Formula  Space group  Case  Theory  ⁷⁵As nuclear quadrupole coupling constant [MHz]  η$_Q$  Spin-up minus spin-down electron count in the atom's Voronoi cell [electrons]  s-orbital spin population in the atom's PAW sphere [electrons]  p-projected spin magnetization within the atom's PAW sphere [electrons]  d contribution to the site's PAW-sphere spin magnetisation [electrons]
zinc-blende GaAs  F-43m  Cr on Ga's site, charge -1, spin 2, about Cs symmetry, nucleus: As with 3 Ga at 2.41 to 2.44 Å and 1 Cr at 2.49 Å, 2.49 Å from the atom with the most spin, mean of 2 alike  HSE06 hybrid DFT  -102  0.13  -0.024  -0.006  -0.042  0.007